Calculated properties

Crystal	Case	Method	Remark	Isotropic hf interaction constant a of ⁶⁹Ga [MHz]	⁶⁹Ga anisotropic hyperfine parameter b (A∥ = a + 2b) [MHz]
GaN	pair made of Cd at the Ga position and Fe at the Ga position, charge 0, spin 2, about C1 symmetry, nucleus: Ga with 4 N at 1.93 to 1.97 Å, 3.19 Å from the atom with the most spin	r2SCAN on HSE06 geometries	the isotropic part lacks core polarization; in a test radical the isotropic part was over 25% off the all-electron value	14.0	1.43